Calculated properties

Formula  Space group  Method  Reflectance (450 nm) [%]  Reflectance (550 nm) [%]  Reflectance (633 nm) [%]  Reflectance (650 nm) [%]
Au6Ba2Sn3  #189  r2SCAN  47  44  56  56
Au2Ca3La  #26  r2SCAN  60  63  64  64
Au3NbZr4  #123  r2SCAN  42  53  59  60
Al3Au2Hf2RhZr  #38  r2SCAN  49  47  51  52
GaRu  #12  r2SCAN  62  59  61  61
CaGa6Zn6  #71  r2SCAN  80  79  79  80
Pd6As  P4/mmm  r2SCAN  54  56  60  60
CuGa3Pd12  #123  r2SCAN  59  61  63  64
HfNbTa4  #164  r2SCAN  39  35  67  72
LaZn5Ga7  Imm2  r2SCAN  77  77  79  80
AgAlGa2Y  #119  r2SCAN  54  52  55  56
V2NiAu  P4/mmm  r2SCAN  58  57  56  56